Calculated properties

near-interface Ge dangling bond (three O neighbours) with an extra H, GeO2 on Ge(001), 3.6 Å into the amorphous GeO2 from interface 2 / HSE06 (remark: one site in one model; a nearby site is lower; a lower state of another sort isn't counted; a lower structure may be missing; not checked against measurements) / defect passivation energy with chemical potentials set by H2 molecules (Fermi energy at Ge midgap, negative if exothermic) -1.28 eV
O vacancy decorated with 2 H atoms near the amorphous SiO2/amorphous InGaZnO4 interface, 0.7 Å into the amorphous InGaZnO4 from interface 2 / HISS (remark: one site in one model; includes a wider rearrangement of the stack; an unsure charge correction; a lower structure may be missing; the passivant doesn't stay bonded at the defect; not checked against measurements) / reaction energy of passivation with H2 as the atomic reservoir, EF at midgap of amorphous InGaZnO4 (negative if exothermic) -4.19 eV
Pt on Si's site with added H near the interface of HfO2/SiO2 on Si0.75Ge0.25(001) strained to Si, 3.1 Å into the Si0.75Ge0.25 from interface 1, the upper (001) face of Si0.75Ge0.25 against SiO2 / HISS (remark: one site in one model; not checked against measurements) / E_pass (vs. H2 molecules, EF at Si0.75Ge0.25 midgap, exothermic if negative) -0.21 eV
O vacancy with added 2 H near the interface of SiO2 on Si(001) (model 2), 5.2 Å into the amorphous SiO2 from interface 1 / HSE06 (remark: one site in one model; not checked against measurements) / defect passivation energy with chemical potentials set by H2 molecules (Fermi energy at Si midgap, negative if exothermic) -1.40 eV
O vacancy with added 2 H near the interface of SiO2 on the polar faces of 4H-SiC, 2.6 Å into the amorphous SiO2 from interface 1, the Si face, (0001), of 4H-SiC against SiO2 / r2SCAN (remark: one site in one model; not checked against measurements) / energy change on passivation with the atomic chemical potential set by H2 molecules and the Fermi level at the center of the 4H-SiC bandgap (negative if energy is released) -0.52 eV
an O dangling bond (backed by one Al) with added H near the interface of amorphous Al2O3 on monolayer MoS2, 0.3 Å into the amorphous Al2O3 from interface 2 / HISS (remark: one site in one model; includes a wider rearrangement of the stack; a lower structure may be missing; not checked against measurements) / ΔE_pass vs. H2 molecules, Fermi level at the monolayer MoS2 midgap (exothermic < 0) -1.92 eV
O vacancy with added 2 H near the interface of SiO2 on relaxed Si0.25Ge0.75(001), 0.0 Å into the amorphous SiO2 from interface 1 / HSE06 (remark: one site in one model; not checked against measurements) / E_pass (vs. H2 molecules, EF at Si0.25Ge0.75 midgap, exothermic if negative) 0.00 eV
silicon dangling bond back-bonded to three N atoms with an H atom added, near the interface of Si3N4 on GaN(1-100), 5.0 Å into the amorphous Si3N4 from interface 2 / HISS (remark: one site in one model; a lower structure may be missing; a form with H as a separate proton is probably lower; not checked against measurements) / E_pass (vs. H2 molecules, EF at GaN midgap, exothermic if negative) 0.23 eV
complex of hydrogen with silicon-site nitrogen close to where Si4O5N2 meets (001)-oriented Si, 3.9 Å into the Si from interface 1 / r2SCAN (remark: one site in one model; not checked against measurements) / defect passivation energy with chemical potentials set by H2 molecules (Fermi energy at Si midgap, negative if exothermic) -0.86 eV